Computed values

| compound | case | functional | remark | segregation energy from a substitutional site in bulk Mo (negative if bound) [eV] |
|---|---|---|---|---|
| titanium solute at the Σ9 (114)[1-10] coincidence-site-lattice symmetric tilt boundary in bcc molybdenum | solute at the most compressed Mo site of the GB, 1 atom per 0.84 nm² | r2SCAN meta-GGA | this method missed its lab check | 0.42 |